DFT results

(11$\bar{2}$0)-oriented AlBaPdSr surface in R3m, 6.6 Å film by DFT-r2SCAN => electron work function 2.60 eV
Al$_2$AuZr, (001) slab, about 13 Å thick (on the ordered crystal's own axes), with Sn for the outermost Al by optB88-vdW => electron work function 4.49 eV
(010)-oriented Al$_2$Mg$_2$Zn$_3$ surface in C2/m, 10.2 Å film by DFT-PBEsol => electron work function 4.19 eV
(001)-oriented Sc$_2$Te$_4$Y surface in C2/m, 12.8 Å film by r2SCAN+SOC => electron work function 4.70 eV
OV, (11$\bar{2}$0) slab, about 9 Å thick by DFT-r2SCAN (remark: doubtful: the cells may be in different spin or electronic states, so their differences needn't come from the stated change) => electron work function 4.20 eV
ZrNi2Sn in P63/mmc, (11-20) surface, 10.6 Å film by GAM => electron work function 4.20 eV
In3Ga4Ge2 in P-62m, (10-10) surface, 18.8 Å film by SG4 => electron work function 3.92 eV
HfVS2TeSe, sheet by r2SCAN+rVV10 => electron work function 5.62 eV
In$_2$LaPd, (001) slab, about 11 Å thick by DFT-HSE06 => electron work function 3.87 eV
(001)-oriented AgClCs$_2$ surface in Cmcm, 19.5 Å film by AM05 => electron work function 1.23 eV
FeMn$_3$, (0001) slab, about 12 Å thick ({0001} on the underlying hexagonal axes), with Co for the outermost Fe by DFT-HSE06 => electron work function 4.81 eV
Ga$_3$In, (100) slab, about 8 Å thick ({110} on the underlying tetragonal axes), with Sn for the outermost Ga by DFT-HSE06 => electron work function 4.15 eV